First-principles data

Compound	Symmetry	System	Functional	Remark	Result
cubic strontium titanate	-	-	PBE	doubtful	hole mass (harmonic mean over directions) 1.153 m_e
GaAlO3	R-3c, #167	-	PBEsol	-	density 5.207 g/cm³; mean distance to the nearest neighbour 1.843 Å; lattice constant a 4.952 Å; lattice constant c 13.04 Å; mean distance from the Ga site to its 3 nearest neighbours 1.827 Å
SrAl2HfO6	R32	at 12 GPa	PBEsol	-	volume 9.6 Å³ per atom
VTaO4	I-4m2, #119	AFM stacking of FM (001) layers	PBEsol	-	largest spin moment on one atom 1.768 μB; energy relative to the ferromagnetic start 4.73 meV per V atom
ordered Ge0.5Si0.5C	P-4m2, #115	(001) biaxial strain, ε∥ = -2.25%, ε⊥ = 0	GFN1-xTB (tight binding)	-	mean electron mass 0.38 electron masses
CoNi2Cu	Cmmm, #65	-	PBEsol	-	net moment 0.65 μB per atom
platinum monogermanide (PtGe)	R3m, #160	at the lattice parameters of SnGe	PBE	-	density of states within about 0.2 eV of the Fermi level 0.597 states/eV per atom
PdNi2	C2/c, #15	-0.8% biaxial strain parallel to (010)	PET-OMat-S (machine-learned potential)	-	volume 12.3 Å³ per atom